formula & theory & remark & result \\
\hline
interface between crystalline CrNi and ZrO$_2$, interfacial oxygen 2 nm⁻² & DFT-r2SCAN & a learned potential made the glass & work function of the parted electrode 5.075 eV; unrelaxed work of separation 3.208 J/m² \\
interface between crystalline Ta$_3$AlN$_4$ and ZrO$_2$, interfacial oxygen 4.5 nm⁻² & DFT-r2SCAN & a learned potential made the glass & work function of the parted electrode 5.926 eV \\
interface between Ca$_3$Zn and HfSiO$_4$ & DFT-r2SCAN & a learned potential made the glass & work function of the parted electrode 2.706 eV \\
interface between largely disordered Mo$_3$Ca and HfSiO$_4$, interfacial oxygen 4.5 nm⁻² & DFT-r2SCAN & a learned potential made the glass & work function of the parted electrode 2.735 eV \\
interface between largely disordered AlCd and HfO$_2$ & DFT-r2SCAN & a learned potential made the glass & work function of the parted electrode 4.135 eV; unrelaxed work of separation 1.632 J/m² \\
interface between crystalline Ta$_3$HfN$_4$ and HfSiO$_4$, interfacial oxygen 2 nm⁻² & DFT-r2SCAN & a learned potential made the glass & work function of the parted electrode 5.492 eV; unrelaxed work of separation 1.558 J/m² \\
interface between crystalline CrNb and Al$_2$O$_3$, interfacial oxygen 2 nm⁻² & DFT-r2SCAN & a learned potential made the glass & work function of the parted electrode 4.485 eV; unrelaxed work of separation 3.130 J/m² \\
interface between AlTc and HfO$_2$ & DFT-r2SCAN & a learned potential made the glass & work function of the parted electrode 4.178 eV; unrelaxed work of separation 2.354 J/m² \\
interface between Ni$_3$Si and ZrO$_2$ & DFT-r2SCAN & a learned potential made the glass & work function of the parted electrode 4.403 eV; unrelaxed work of separation 1.814 J/m² \\
interface between largely disordered Y$_3$Ni and Al$_2$O$_3$, interfacial oxygen 2 nm⁻² & DFT-r2SCAN & a learned potential made the glass & work function of the parted electrode 3.014 eV; unrelaxed work of separation 3.608 J/m² \\
interface between CoSn and ZrO$_2$ & DFT-r2SCAN & a learned potential made the glass & work function of the parted electrode 4.319 eV; unrelaxed work of separation 0.384 J/m² \\
interface between crystalline Zr$_3$TaC$_4$ and Al$_2$O$_3$ & DFT-r2SCAN & a learned potential made the glass & work function of the parted electrode 3.324 eV; unrelaxed work of separation 1.551 J/m² \\
interface between crystalline Mo$_3$Rh and HfO$_2$ & DFT-r2SCAN & a learned potential made the glass & work function of the parted electrode 3.956 eV; unrelaxed work of separation 2.698 J/m² \\
interface between Fe and HfO$_2$ & DFT-r2SCAN & a learned potential made the glass & work function of the parted electrode 4.033 eV; unrelaxed work of separation 2.399 J/m² \\
interface between crystalline MoRe and ZrO$_2$, interfacial oxygen 7 nm⁻² & DFT-r2SCAN & a learned potential made the glass & work function of the parted electrode 5.654 eV; unrelaxed work of separation 2.754 J/m² \\
interface between crystalline RhRu and ZrO$_2$ & DFT-r2SCAN & a learned potential made the glass & work function of the parted electrode 5.099 eV; unrelaxed work of separation 1.498 J/m² \\
interface between crystalline HfScN$_2$ and HfO$_2$ & DFT-r2SCAN & a learned potential made the glass & work function of the parted electrode 2.081 eV; unrelaxed work of separation 2.182 J/m² \\
interface between largely disordered Ba$_3$Ca and HfO$_2$, interfacial oxygen 4.5 nm⁻² & DFT-r2SCAN & a learned potential made the glass & work function of the parted electrode 2.704 eV \\
interface between largely disordered Ba$_3$Ta and ZrO$_2$, interfacial oxygen 4.5 nm⁻² & DFT-r2SCAN & a learned potential made the glass & work function of the parted electrode 2.540 eV \\
interface between Zr$_3$Nb and HfO$_2$ & DFT-r2SCAN & a learned potential made the glass & work function of the parted electrode 3.455 eV; unrelaxed work of separation 3.519 J/m² \\
crystalline AlW on amorphous Al2O3 with 2 O/nm² between them & DFT-r2SCAN & a learned potential made the glass & work function of the parted electrode 4.652 eV; unrelaxed work of separation 2.124 J/m² \\
largely disordered Ba3Lu on amorphous ZrO2 with 4.5 O/nm² between them & DFT-r2SCAN & a learned potential made the glass & work function of the parted electrode 2.658 eV \\
interface between crystalline W and HfSiO$_4$, interfacial oxygen 7 nm⁻² & DFT-r2SCAN & a learned potential made the glass & work function of the parted electrode 5.389 eV; unrelaxed work of separation 1.581 J/m² \\
interface between Cd$_3$Mn and Al$_2$O$_3$ & DFT-r2SCAN & a learned potential made the glass & work function of the parted electrode 3.915 eV; unrelaxed work of separation 0.653 J/m² \\